DFT results

an N dangling bond (backed by two Si) near the interface of nitrided SiO2 on Si(110), 0.3 Å into the amorphous SiO2 from interface 2, total charge +1, reaction: N-H + H in a bond of the channel → bare N + H2; r2SCAN + transition-state theory with a kT/h prefactor (remark: one path at one site in one model; a route with other bond changes is lower; not checked against measurements); lg(kf/s⁻¹), ZPE-corrected, at 125 °C: -13.5; lg(kf/s⁻¹), ZPE-corrected, at 400 °C: -2.5; log10 of the backward rate constant in s⁻¹, including ZPE correction, at 125 °C: -10.0; log10 of the backward rate constant in s⁻¹, including ZPE correction, at 400 °C: -0.4
C dangling bond (three Si back bonds) near the interface of SiO2 with the polar faces of 4H-SiC, 0.8 Å into the 4H-SiC from interface 2, the C face, (000-1), of 4H-SiC against SiO2, total charge +1, reaction: C-H + H on an anion → bare C + H2; HISS + transition-state theory with a kT/h prefactor (remark: one path at one site in one model; the same calculation in HSE06 missed its lab check); lg(kf/s⁻¹), ZPE-corrected, at 125 °C: -36.8; lg(kf/s⁻¹), ZPE-corrected, at 400 °C: -16.3; log10 of the backward rate constant in s⁻¹, including ZPE correction, at 125 °C: 7.2; log10 of the backward rate constant in s⁻¹, including ZPE correction, at 400 °C: 9.8